Calculated properties

ZnAlAsTe (space group No. 113), substitutional S on the As site
functional: the study of a defect in HSE06 (in r2SCAN's lattice)
EC − ED for S (HSE06): 0.24 eV
acceptor transition level of the defect above the valence band maximum (HSE06): 2.14 eV
HSE06 depth of the defect's deepest level from the nearer band edge: 0.24 eV